Compound & Space group & System & Method & Remark & Density of states within about 0.4 eV of the Fermi energy [states/eV per atom] \\
\hline
RuAl & R-3m, #166 & gallium-on-aluminum substitution, 1-in-16 doping, with -1.5% equibiaxial strain parallel to (111) & PBEsol & - & 0.712 \\
TaMoSe3Te & P3m1, #156 & - & r2SCAN+rVV10 & doubtful & 0.406 \\
HfSSe & P-6m2 & Te substituting for Se, 1 in 8 & PBE+D3(BJ) & doubtful: the average over energy may be far from the value at the Fermi level itself, and can even change the other way & 0.273 \\
Hf2CSn MAX phase & - & sulfur-on-carbon substitution, 1 out of 8 & TPSS & doubtful & 0.321 \\
HfTaSi2 & P4/mmm, #123 & neutral hafnium vacancy, 32-atom simulation cell & PBEsol & - & 0.520 \\
rocksalt HfN & - & sulfur-on-nitrogen substitution, 1 out of 16 & optB88-vdW & - & 0.304 \\
BaIn4Si3 & P4/mmm, #123 & germanium-on-silicon substitution (8-fold site), doped with 16.7% germanium & WC & - & 0.490 \\
RuCuAl4 & R-3m, #166 & neutral aluminum vacancy (4-fold site), 24-atom simulation cell & r2SCAN & - & 0.423 \\
Hf4CN3 & Pm-3m, #221 & neutral nitrogen-on-carbon antisite defect, 32-atom simulation cell & PBEsol & - & 0.283 \\
PtNi3Si4 & Pmc2_1, #26 & neutral platinum self-interstitial, 32-atom simulation cell & PBEsol & - & 0.292 \\
InGaNAs & R3m, #160 & - & optB88-vdW & doubtful & 0.082 \\
PbCdTe2 & R-3m, #166 & neutral lead self-interstitial, 28-atom simulation cell & PBE & doubtful & 0.235 \\
Al4Hf2C5 & R-3m, #166 & indium-on-aluminum substitution (site 1 of 2), doped with 25% indium & MS2 & - & 0.114 \\
SnSi2Ge3 & P3m1 & - & r2SCAN & - & 0.053 \\
AgCuAl2 & P2/m, #10 & neutral copper vacancy, 32-atom simulation cell & PBEsol & - & 0.352 \\
ordered Hf0.5Ti0.5N & P4/mmm, #123 & - & LDA & - & 0.392 \\